First-principles data

- OH-terminated amorphous SiO2 (4.1 OH nm⁻²), band of the O-H stretch of hydrogen-bonded OH bonded to Si (the higher in wavenumber of 2 such; one mode per cell) at the reacting site after the step O-H* + SiH3(NiPr2) → O-SiH3* + HNiPr2, 1.5 nm² cell: PBEsol (remark: such values missed their lab check in r2SCAN+rVV10; one small patch, and a learned potential made the glass; the product may have lower forms) harmonic vibrational wavenumber ν̃ 3330 cm-1